We ran DFT-HSE06 on a (100)-oriented film of strontium iridium oxide Sr$_2$IrO$_3$ (slab thickness of about 7 Å, indexed in the ordered cell, Ir atoms nearest the surface replaced with Cu) (remark: doubtful) and found that its magnetic moment per atom is 0.08 μB/atom.
When the (11-20) surface of MnMoP2 [P63/mmc] (4.8 Å film) is calculated with HSE12, the magnetic moment per atom is 0.82 μB/atom.
We ran r²SCAN+rVV10 on PtPd3Ni4 [I4/mmm] and found that its magnetic moment per atom is 0.63 μB/atom.
When FeNi5P [P4/mmm] is calculated with WC, the magnetic moment per atom is 0.68 μB/atom.
We ran DFT-PBEsol on the (11$\bar{2}$0) facet of calcium manganese antimonide CaMn$_2$Sb$_2$ [P$\bar{3}$m1, No. 164] (8.3-Å-thick slab) (remark: not the ground state) and found that its magnetic moment per atom is 1.43 μB/atom.
We ran BEEF-vdW on the (100) surface of Fr2MoOCl5 [I4mm] (10.9 Å film) and found that its magnetic moment per atom is 0.11 μB/atom.
We ran HSE03 on the iron tin lead oxide FeSnPb$_2$O$_6$ [R3, No. 146] (remark: doubtful: the run may have ended in a false, metastable or unconverged electronic or spin state) and found that its magnetic moment per atom is 0.20 μB/atom.
We ran DFT-r2SCAN on the strontium lead copper oxide SrPb$_3$Cu$_2$O$_6$ [C2, No. 5] and found that its magnetic moment per atom is 0.00 μB/atom.